Computed values

| Crystal | Case | Theory | Remark | ⁷¹Ga quadrupole coupling constant (C_Q) [MHz] | Electric field gradient asymmetry parameter |
|---|---|---|---|---|---|
| amorphous Ga-Zn-O with Ga:Zn = 5:1 | Ga atom (neighbours O at 1.77, 1.85, 1.89 and 1.94 Å; nearest metal Ga at 2.79 Å; 2.57 Å from the defect) at an O vacancy (charge +2; the missing O was bonded to 3 Ga; nearest metals Ga at 1.6 Å, Ga at 2.2 Å, Ga at 2.6 Å, Ga at 3.3 Å and Ga at 3.4 Å) | LAK on r2SCAN geometries | such values missed their lab check; a learned potential made the glass; includes a lasting rearrangement of the glass; the sign means little, as η is near 1 | 24.9 | 0.93 |